At the HSE06 hybrid DFT level, the (100) surface of KTlS in P21/m (5.6 Å film) shows a calculated minimum direct energy gap of 2.326 eV.

According to HSE12s, a sheet of Hf3S4SeTe in Cm (2 layers) has a calculated minimum direct energy gap of 0.852 eV.

At the HISS+SOC level, Cs2CuAuBr6 in I4/mmm shows a calculated minimum direct energy gap of 1.854 eV.

At the HISS+SOC level, the (010) surface of barium hafnium selenide BaHfSe3 in Cmcm (10.7 Å thin film) shows a calculated minimum direct energy gap of 1.450 eV.

According to HSE06 hybrid DFT, Y4N2STe2 in C2/m has a calculated minimum direct energy gap of 1.735 eV.

At the HISS level, a (110) film of B4CO4 (about 12 Å thick (on the ordered crystal's own axes), with S for the outermost O) shows a calculated minimum direct energy gap of 4.234 eV.

According to HSE06 hybrid DFT, the (11-20) Al3InAs2Sb2 surface in P3m1 (10.6 Å thin film) has a calculated minimum direct energy gap of 1.571 eV.

At the HSE06 hybrid DFT level, the (010) surface of InAlBP3 in Imm2 (3.7 Å film) shows a calculated minimum direct energy gap of 1.716 eV.

According to HSE06 hybrid DFT, the (11-20) surface of RaCoO6At in P312 (10.4 Å film) has a calculated minimum direct energy gap of 2.081 eV.

At the DFT-LDA level, the (001) surface of magnesium yttrium fluoride MgY2F8 in C2/m (8.6 Å thin film) shows a calculated minimum direct energy gap of 6.562 eV.

According to mBEEF, the gold bismuth sulfide Au5BiS4 in P-1 (remark: doubtful: the gap is so narrow that the bands may be crossed or inverted) has a calculated minimum direct energy gap of 0.421 eV.

According to HSE06 hybrid DFT, the (001) KGeTe3 surface in P-1 (13.0 Å thin film) has a calculated minimum direct energy gap of 0.996 eV.

According to DFT (PBEsol), the (11-20) surface of Hg3ZnTe4 in R3m (11.3 Å film) has a calculated minimum direct energy gap of 0.618 eV.

At the HISS level, the (11-20) surface of InGa2AlP4 in P3m1 (7.8 Å film) shows a calculated minimum direct energy gap of 2.887 eV.

According to OFR2, silver monochloride in P42/mnm has a calculated minimum direct energy gap of 1.168 eV. In experiments on AgCl (Fm-3m), the smallest direct gap is 5.15 eV (single crystal, direct transition at zone centre).

According to DFT (PBEsol), the (111) surface of C in Fd-3m (6.2 Å film, hydrogen-capped) has a calculated minimum direct energy gap of 2.924 eV. Experiment gives bulk C (diamond, Fd-3m) a smallest direct gap of 7.3 eV (Γ25'v to Γ15c).